Formula  Space group  Case  Method  Remark  Density of states within about 0.4 eV of the Fermi level [states/eV per atom]
LiTi3S6  No. 164  -  DFT-PBEsol  -  0.348
Ta3TiC4  No. 221  carbon-site chlorine (Cl_{C}) (next to 6 Ta), substitution level 1/16  r²SCAN+SOC  -  0.289
LaNi2Si2  No. 69  -  revPBE  doubtful  0.717
Sn2Pb3Si3  No. 156  silicon-site phosphorus (P_{Si}) (site 1 of 3), 16.7% P doping  RPBE  -  0.215